Simulation summary

[r2SCAN] GaBSb₂ (space group No. 12): min. optical phonon freq. at Γ (imag. as negative) = 72.23 cm⁻¹
[EAM (force field)] CuAl (space group P4/mmm), on the lattice of TiAl: min. optical phonon freq. at Γ (imag. as negative) = 81.44 cm⁻¹
[revPBE] wurtzite InSb: min. optical phonon freq. at Γ (imag. as negative) = 29.49 cm⁻¹
[PET-OMAD-S (machine-learned potential)] CoN (space group No. 216), ε_[111] = -2.4%, uniaxial: min. optical phonon freq. at Γ (imag. as negative) = 620.6 cm⁻¹
[PET-OMat-S (machine-learned potential)] CSi₅ (space group No. 119): min. optical phonon freq. at Γ (imag. as negative) = 136.6 cm⁻¹
[MACE-MPA-0+D3(BJ) (machine-learned potential)] BiSb3Pb4O14 (space group R-3m): min. optical phonon freq. at Γ (imag. as negative) = -219.2 cm⁻¹
[SevenNet-0 (machine-learned potential)] ordered HfSnS₃.₅Se₀.₅ (space group No. 8): min. optical phonon freq. at Γ (imag. as negative) = 43.29 cm⁻¹
[PBE] LaScY2O6 (space group R3): min. optical phonon freq. at Γ (imag. as negative) = 119.6 cm⁻¹, average electronic part of the relative permittivity = 4.428, mean long-wavelength refractive index = 2.104, refractive index difference ne − no = -0.066
[MACE-MPA-0+D3(BJ) (machine-learned potential)] YScN2 (space group P-4m2): min. optical phonon freq. at Γ (imag. as negative) = 185.1 cm⁻¹
[PBE+D3(BJ)] 2H-WSe₂: min. optical phonon freq. at Γ (imag. as negative) = 26.55 cm⁻¹, average electronic part of the relative permittivity = 13.08, mean long-wavelength refractive index = 3.616 [expt.: refractive index = 4.5]
[LDA] CoAl₃ (space group No. 123), +0.8% biaxial strain parallel to (001): min. optical phonon freq. at Γ (imag. as negative) = 96.12 cm⁻¹
[PET-OMat-S+D3(BJ) (machine-learned potential)] 1T-HfSe₂ (space group No. 164), at 2 GPa: min. optical phonon freq. at Γ (imag. as negative) = 95.39 cm⁻¹
[PET-MAD-S 1.6 (machine-learned potential)] ReGe₂ (space group No. 139): min. optical phonon freq. at Γ (imag. as negative) = 126.6 cm⁻¹
[SevenNet-0 (machine-learned potential)] TiTaHfCo₉ (space group No. 99): min. optical phonon freq. at Γ (imag. as negative) = 73.11 cm⁻¹
[PET-OMat-S (machine-learned potential)] Pt₃Ni₅Si₄ (space group No. 156): min. optical phonon freq. at Γ (imag. as negative) = 47.92 cm⁻¹
[PBEsol] Zr3Ti4N7 (space group C2/m): min. optical phonon freq. at Γ (imag. as negative) = 138.6 cm⁻¹
[PET-OMat-S (machine-learned potential)] MgCo₂O₃ (space group No. 156): min. optical phonon freq. at Γ (imag. as negative) = 82.24 cm⁻¹
[LDA] ordered Hg₀.₅Zn₀.₅S (space group No. 160), +2% biaxial strain parallel to (0001): min. optical phonon freq. at Γ (imag. as negative) = 38.36 cm⁻¹
[MACE-MPA-0 (machine-learned potential)] NaMgHBr₂ (space group No. 47): min. optical phonon freq. at Γ (imag. as negative) = 56.44 cm⁻¹
[PBEsol] ordered Ge₀.₅Si₂.₅N₄ (space group No. 166), -1% biaxial strain parallel to (0001): min. optical phonon freq. at Γ (imag. as negative) = 224.8 cm⁻¹, average electronic part of the relative permittivity = 5.493, mean long-wavelength refractive index = 2.344, refractive index difference ne − no = 0.043
[PBEsol] ordered W₀.₅Mo₀.₅O₃ (space group No. 99), -0.8% biaxial strain parallel to (001) (remark: doubtful): min. optical phonon freq. at Γ (imag. as negative) = -404.8 cm⁻¹
[PET-OMat-S (machine-learned potential)] CoZnCr₄O₈ (space group No. 216): min. optical phonon freq. at Γ (imag. as negative) = 176.9 cm⁻¹
[LDA] wurtzite ZnO (space group No. 186): min. optical phonon freq. at Γ (imag. as negative) = 87.35 cm⁻¹
[PET-OMat-S (machine-learned potential)] ordered SnSe₀.₅S₁.₅, two-dimensional structure, in-plane strain: +0.75%, biaxial: min. optical phonon freq. at Γ (imag. as negative) = 63.67 cm⁻¹
[MACE-MPA-0 (machine-learned potential)] YLuTa₂O₈ (space group No. 5): min. optical phonon freq. at Γ (imag. as negative) = 99.30 cm⁻¹
[PET-OMat-S (machine-learned potential)] CoRuAl₂ (space group No. 123): min. optical phonon freq. at Γ (imag. as negative) = 174.7 cm⁻¹
[PBE] PtNiSi (space group F-43m): min. optical phonon freq. at Γ (imag. as negative) = 198.3 cm⁻¹
[PBE] rhombohedral BaTiO3 (space group R3m), at 5 GPa: min. optical phonon freq. at Γ (imag. as negative) = 174.9 cm⁻¹, average electronic part of the relative permittivity = 5.922, mean long-wavelength refractive index = 2.434, refractive index difference ne − no = -0.097 [expt.: BaTiO3 (P4mm) at ambient pressure: electronic permittivity = 5.8 (from n squared), refractive index = 2.365 (at 546 nm); BaTiO3 (phase not stated): size of the birefringence = 0.061 (single crystal, at 546 nm, melt-grown, ferroelectric phase)]
[PBE+D3(BJ)] ordered Hf₀.₅Zr₀.₅I₄ (space group No. 3): min. optical phonon freq. at Γ (imag. as negative) = 25.93 cm⁻¹, average electronic part of the relative permittivity = 5.497, mean long-wavelength refractive index = 2.345
[PBEsol] TiSiO₄ (space group No. 3), ε_[001] = +1.5%, uniaxial: min. optical phonon freq. at Γ (imag. as negative) = 32.87 cm⁻¹
[PBEsol] ordered SnHf₀.₅Ti₀.₅O₃ (space group No. 107): min. optical phonon freq. at Γ (imag. as negative) = -72.60 cm⁻¹
[PBE] W₂IrPt (space group No. 25): min. optical phonon freq. at Γ (imag. as negative) = 99.84 cm⁻¹